TASK gives MgCd2Te3 [C2] a hole mass (harmonic mean over directions) of 0.426 m_e.

rev-vdW-DF2 gives PbGe2Cl6 [C2/m] a hole mass (harmonic mean over directions) of 3.175 m_e.

DFT-LDA predicts that hexagonal WO3 [P6/mmm] ((11-20)-plane biaxial strain: +2%) (remark: doubtful) has a hole mass (harmonic mean over directions) of 1.818 m_e.

r2SCAN+D3(BJ) predicts that C18H16Cl2N4Pd [P-1] (pressure: 1.5 GPa) (remark: doubtful) has a hole mass (harmonic mean over directions) of 4.878 m_e.